Calculated properties

DFT-r2SCAN gives a Ga atom (bonded to 5 O; 3.88 Å from the defect) at an O vacancy holding one H (charge +1; as H on metal; the missing O was bonded to 1 In, 1 Ga and 2 Zn; nearest metals Zn at 1.9 Å, Zn at 2.0 Å, Ga at 2.1 Å, In at 2.4 Å and In at 3.3 Å) in amorphous In-Ga-Zn oxide (In:Ga:Zn = 2:3:1) (remark: such values missed their lab check; a learned potential made the glass; the sign means little, as η is near 1) a quadrupole coupling C_Q of ⁷¹Ga of -10.8 MHz and a field-gradient asymmetry η of 0.96.

r2SCAN with semicore states predicts that a Ga atom (bonded to 4 O at 1.81 to 1.88 Å) in amorphous GaZnO_x (Ga/Zn = 5/1) (undefected host, quenched structure no. 8) (remark: such values missed their lab check; a learned potential made the glass; the sign means little, as η is near 1) has a quadrupole coupling C_Q of ⁷¹Ga of 10.7 MHz.

HSE06 on r2SCAN geometries predicts that a Ga atom (bonded to 4 O; 3.48 Å from the defect) at an O vacancy holding one H (charge +1; as H on metal; the missing O was bonded to 1 In and 2 Ga; nearest metals Ga at 1.6 Å, Ga at 2.0 Å, In at 2.5 Å, Ga at 3.3 Å and Ga at 3.6 Å) in amorphous InGaO_x (In/Ga = 1/5) (remark: such values missed their lab check; a learned potential made the glass) has a quadrupole coupling C_Q of ⁷¹Ga of -15.2 MHz.

LAK on r2SCAN geometries gives a Ga atom (bonded to 4 O; 3.06 Å from the defect) at an O vacancy (charge 0; the missing O was bonded to 2 Ga and 1 Zn; nearest metals Ga at 1.4 Å, Ga at 1.7 Å, Zn at 2.3 Å, Ga at 3.1 Å and Ga at 3.1 Å) in amorphous GaZnO_x (Ga/Zn = 2/1) (remark: such values missed their lab check; a learned potential made the glass) a quadrupole coupling C_Q of ⁷¹Ga of 8.2 MHz.

DFT-r2SCAN predicts that a Ga atom (bonded to 4 O; 3.89 Å from the defect) at interstitial H (charge -1; as H on metal; nearest metals In at 1.8 Å, In at 2.2 Å, Ga at 3.0 Å, Zn at 3.6 Å and In at 3.7 Å) in amorphous In-Ga-Zn oxide (In:Ga:Zn = 3:2:1) (remark: such values missed their lab check; a learned potential made the glass; usually not the lowest form at this charge; includes a lasting rearrangement of the glass) has a quadrupole coupling C_Q of ⁷¹Ga of 23.4 MHz and a field-gradient asymmetry η of 0.36.

LAK on r2SCAN geometries predicts that a Ga atom (neighbours O at 1.87, 1.93, 1.97 and 1.99 Å; H at 1.63 Å; nearest metal Ga at 3.02 Å; 1.63 Å from the defect) at interstitial H (charge -1; as H on metal; nearest metals Ga at 1.6 Å, Ga at 1.8 Å, Ga at 2.8 Å, Ga at 2.9 Å and Ga at 3.0 Å) in amorphous Ga2O3 (remark: such values missed their lab check; a learned potential made the glass; usually not the lowest form at this charge) has a quadrupole coupling C_Q of ⁷¹Ga of 29.1 MHz and a field-gradient asymmetry η of 0.72.

DFT-r2SCAN gives a Ga atom (bonded to 4 O; 3.76 Å from the defect) at interstitial H (charge -1; as a hydroxyl; nearest metals Zn at 2.4 Å, Zn at 2.4 Å, Zn at 2.7 Å, Zn at 2.9 Å and Ga at 3.3 Å) in amorphous Ga-Zn oxide (Ga:Zn = 1:2) (remark: such values missed their lab check; a learned potential made the glass; metals trap two of the electrons, and in HSE06 such forms are almost never as stable as charge +1; includes a lasting rearrangement of the glass) a quadrupole coupling C_Q of ⁷¹Ga of 9.3 MHz and a field-gradient asymmetry η of 0.20.

HSE06 on r2SCAN geometries predicts that a Ga atom (bonded to 5 O; 3.52 Å from the defect) at an O vacancy holding one H (charge -1; as H on metal; the missing O was bonded to 2 In and 2 Ga; nearest metals Ga at 1.9 Å, In at 2.1 Å, In at 2.2 Å, Ga at 2.3 Å and Ga at 3.6 Å) in amorphous InGaO_x (In/Ga = 1/1) (remark: such values missed their lab check; a learned potential made the glass; metals trap two of the electrons, and in HSE06 such forms are almost never as stable as charge +1) has a quadrupole coupling C_Q of ⁷¹Ga of -17.1 MHz.

DFT-r2SCAN gives a Ga atom (bonded to 4 O; 3.29 Å from the defect) at interstitial H (charge +1; as a hydroxyl; nearest metals Ga at 2.4 Å, Ga at 2.4 Å, Zn at 2.6 Å, Zn at 2.7 Å and In at 2.8 Å) in non-crystalline In–Ga–Zn oxide with [In]:[Ga]:[Zn] = 1:2:1 (remark: such values missed their lab check; a learned potential made the glass) a quadrupole coupling C_Q of ⁷¹Ga of -19.7 MHz and a field-gradient asymmetry η of 0.63.

DFT-r2SCAN predicts that a Ga atom (bonded to 4 O; 2.51 Å from the defect) at an O vacancy (charge +2; the missing O was bonded to 3 Ga; nearest metals Ga at 2.1 Å, Ga at 2.4 Å, Ga at 2.5 Å, In at 3.2 Å and Ga at 3.3 Å) in amorphous InGaO_x (In/Ga = 1/2) (remark: such values missed their lab check; a learned potential made the glass; the sign means little, as η is near 1) has a quadrupole coupling C_Q of ⁷¹Ga of 8.1 MHz and a field-gradient asymmetry η of 0.91.

HSE06 on r2SCAN geometries predicts that a Ga atom (bonded to 5 O; 2.83 Å from the defect) at interstitial H (charge +1; as a hydroxyl; nearest metals Ga at 2.5 Å, Ga at 2.5 Å, Ga at 2.8 Å, Ga at 2.8 Å and In at 3.0 Å) in non-crystalline In–Ga–Zn oxide with [In]:[Ga]:[Zn] = 1:4:1 (remark: such values missed their lab check; a learned potential made the glass) has a quadrupole coupling C_Q of ⁷¹Ga of 16.4 MHz.

HSE06 on r2SCAN geometries gives a Ga atom (bonded to 4 O; 2.83 Å from the defect) at interstitial H (charge -1; as H on metal; nearest metals Zn at 1.6 Å, Zn at 2.2 Å, Zn at 2.4 Å, Zn at 2.8 Å and Ga at 2.8 Å) in amorphous GaZnO_x (Ga/Zn = 1/1) (remark: such values missed their lab check; a learned potential made the glass; usually not the lowest form at this charge; includes a lasting rearrangement of the glass) a quadrupole coupling C_Q of ⁷¹Ga of 19.4 MHz.

DFT-r2SCAN predicts that a Ga atom (bonded to 4 O; to 5 O without the defect; 3.94 Å from the defect) at an O vacancy (charge +2; the missing O was bonded to 3 In and 1 Ga; nearest metals Ga at 2.3 Å, In at 2.6 Å, In at 2.6 Å, In at 2.6 Å and Zn at 2.7 Å) in non-crystalline In–Ga–Zn oxide with [In]:[Ga]:[Zn] = 4:1:1 (remark: such values missed their lab check; a learned potential made the glass) has a quadrupole coupling C_Q of ⁷¹Ga of 24.7 MHz and a field-gradient asymmetry η of 0.32.

HSE06 on r2SCAN geometries predicts that a Ga atom (bonded to 4 O; 3.46 Å from the defect) at an O vacancy holding two H (charge +2; as one H on metal and a hydroxyl; the missing O was bonded to 1 In and 2 Ga; nearest metals Ga at 2.0 Å, Ga at 2.1 Å, In at 2.4 Å, In at 3.0 Å and Ga at 3.7 Å) in amorphous InGaO_x (In/Ga = 2/1) (remark: such values missed their lab check; a learned potential made the glass) has a quadrupole coupling C_Q of ⁷¹Ga of -18.5 MHz.